Simulation summary

Within r2SCAN+rVV10, HfMo₂(111) with a Ti₂N(210) overlayer is found to have an interfacial work of separation of 4.56 J m⁻², a closest atomic contact across the interface of 2.14 Å and a contact potential difference Φ(Ti₂N) − Φ(HfMo₂) of -0.613 eV.